First-principles data

Compound  Space group  Case  Functional  Remark  Ballistic conductance per width G/W at -0.2 eV relative to the Fermi level [G₀/nm]  Ballistic conductance per width G/W at -0.1 eV relative to the Fermi level [G₀/nm]  Ballistic conductance per width G/W at +0.1 eV relative to the Fermi level [G₀/nm]  Ballistic conductance per width G/W at +0.2 eV relative to the Fermi level [G₀/nm]
MoSi2 (molybdenum disilicide)  I4/mmm, #139  freestanding 0.59-nm-thick (101)-oriented thin film, 6 atomic layers, both faces Si-terminated and cut 0.99 Å above the next Mo layer, with 7.4 F atoms/nm² adsorbed in an ordered layer on the top face, 300 K, current along [010]  r²SCAN  not checked against measurements  3.05  3.19  3.22  3.44